Computed values

Crystal; Symmetry; Case; Method; Vacuum work function [eV]
Co₂Pt; -; thin (001)-oriented layer, ~11 Å thick; r2SCAN; 4.89
LuPb2; I4/mmm; (100) surface, 11.5 Å film; WC; 3.58
(110) La₅CS₄ surface; I4/m; 6.4 Å thick film; HSE06; 2.33
Hf2RuZn; P4/mmm; (110) surface, 11.4 Å film; r2SCAN+SOC; 4.33
(101̄0) LaPt₄Zn₂Al surface; R3̄m; 6.2 Å thick film; HSE06; 3.98
Pt3Au2; -; (0001) film, about 12 Å thick ({111} on the underlying cubic axes), with Ni for the outermost Pt; PBEsol+SOC; 4.99
(100) PtPd₃Ni₄ surface; I4/mmm; 3.8 Å thick film; PBEsol; 5.21
(101̄0) Ag₂V₃S₆Te surface; P6̄2m; 9.4 Å thick film; HSE06; 4.79